Compound & Symmetry & Method & Result \\
\hline
arsenic nitride & Pca2₁ & HSE06 & computed smallest valence-to-conduction band separation at the same k-point 2.35 eV \\
PI₃Cl₂ & Pmmn & r2SCAN+D4 & volumetric mass density 3.50 g/cm³; energy relative to competing phases 10 meV atom⁻¹ \\
Eu2Pt2In & C2/c & r2SCAN & shear modulus 30 GPa; Young's modulus 79 GPa \\
Rb₃La₂Ir₂O₁₂ & P4̄m2 & r2SCAN & net magnetization 0.0 μB per atom \\